Formula	Case	Method	Remark	Result
the reaction Al(iPr-amd)I* → Al(iPr-amd)* + I* on Al/Cu-terminated η2-CuAl(001) (axes b < c < a)	iPr-amd: N,N'-diisopropylacetamidinate	rev-vdW-DF2	-	Al-I bond length in the transition state (breaking bond) 3.34 Å; abs(ν_imag) at the TS, rigid slab 29 cm^-1; total net Bader charge of the adsorbed species in the TS geometry -1.44 e; ZPVE correction to the forward barrier height -0.03 eV
bond scission step AlI3* → AlI2* + I* on the Al/Sc-terminated (111) facet of Al3Sc at an initial coverage of 8.6 Cl* per nm²	1.16 nm² cell	rev-vdW-DF2	the saddle has no imaginary mode on a rigid slab	Al-I bond length in the transition state (breaking bond) 3.68 Å; total net Bader charge of the adsorbed species in the TS geometry -0.35 e; ZPVE correction to the forward barrier height -0.02 eV